[r2SCAN+rVV10] α-cristobalite SiO2(101) with 4.9 single silanols per nm², reaction Ge-O-H* + SiMe3(NMe2) → Ge-O-SiMe3* + HNMe2 (next cycle's ligand exchange; following O-H* + GeCl4 → O-GeCl3* + HCl and then O-GeCl3* + H2O → O-GeCl2(OH)* + HCl and then O-GeCl2(OH)* + H2O → O-GeCl(OH)2* + HCl and then O-GeCl(OH)2* + H2O → O-Ge(OH)3* + HCl; the grafted Ge is bonded to one O of the surface), 1.63 nm² cell (remark: this method missed its lab check on barriers): barrier height ΔE‡ referenced to the adsorbed reactant state = 0.59 eV, relative energy of the TS (separated reactants = 0) = -0.40 eV, reverse activation energy relative to the adsorbed products = 0.97 eV
[RPBE//r2SCAN+rVV10] H-covered Si(001)-2×1, reaction GeH3SiH3(g) + H* → GeH3* + SiH4(g) (exchange with a surface group; the molecule's Ge atom gives one of its own H atoms to the leaving group, and takes the surface's) at a surface Ge atom next to Si, 2.36 nm² cell (remark: not checked against measurements): barrier height ΔE‡ referenced to the adsorbed reactant state = 1.47 eV, relative energy of the TS (separated reactants = 0) = 1.85 eV, reverse activation energy relative to the adsorbed products = 1.89 eV, effective barrier with desorption included (largest climb from any state to a later one along the reaction path) = 1.85 eV
[r2SCAN+rVV10] β-Si3N4(0001) with 6.0 NH2 and 6.0 NH per nm², reaction N-H* + N-Si(NH2)3* → (N)2Si(NH2)2* + NH3 (condensation; following N-H* + SiCl4 → N-SiCl3* + HCl and then N-SiCl3* + NH3 → N-SiCl2(NH2)* + HCl and then N-SiCl2(NH2)* + NH3 → N-SiCl(NH2)2* + HCl and then N-SiCl(NH2)2* + NH3 → N-Si(NH2)3* + HCl; the grafted Si is bonded to one NH of the surface), 1.50 nm² cell (remark: not checked against measurements; a higher saddle may lie on the way): activation energy = 2.09 eV
[rev-vdW-DF2//r2SCAN+rVV10] clean GaP(110) surface, etch step (*Br)2(*PH)GaBr → the surface without it + GaBr3(g) (GaBr3 leaving; once the site has reacted with 3 HBr), 1.25 nm² cell (remark: not checked against measurements; no saddle was found): activation energy = 1.37 eV